First-principles data

Within PBEsol Born charges, the cell's unreacted N-H bonds (16, held in place) around the step N-H* + Hf(NMe2)4 → N-Hf(NMe2)3* + HNMe2 on (0001) surface of β-Si3N4 bearing 6.0 NH2 and 6.0 NH per square nanometer (cell covering 1.5 square nanometres) (remark: not checked against measurements; rough, from few k-points) is found to have a total stretching-mode intensity I_IR before the reaction step (surface-normal field) of 196 km/mol. The cell's unreacted Si-H bonds (7, held in place) around the step Si-H* + HfCl4 → Si-Cl* + HfHCl3 on Si(100)-(2×1), with one H on each dimer atom (1.2 nm² cell) was studied in PBEsol Born charges (remark: not checked against measurements; rough, from few k-points), where its total stretching-mode intensity I_IR before the reaction step (surface-normal field) equals 95 km/mol.